Compound & Space group & Case & Theory & Density of states within about 0.2 eV of the Fermi energy [states/eV per atom] \\
\hline
Sr3Mg4La & P4/mmm & using the Ba3Mg4La cell parameters & PBEsol & 1.050 \\